{"compound": "orthorhombic LuLiO₂", "space_group": "Pnma, orthorhombic", "system": "element: Lu", "method": "PBEsol, harmonic", "lowest optical phonon at Γ (negative if imaginary) by PBEsol [cm⁻¹]": 54, "highest phonon at Γ without the LO shift by PBEsol [cm⁻¹]": 678, "lowest phonon among the waves that double the cell (negative if imaginary) by PBEsol [cm⁻¹]": 36, "most imaginary phonon (negative, or 0 if there is none) by PBEsol [cm⁻¹]": 0, "top of the phonon spectrum by PBEsol [cm⁻¹]": 697, "mean phonon frequency by PBEsol [cm⁻¹]": 337}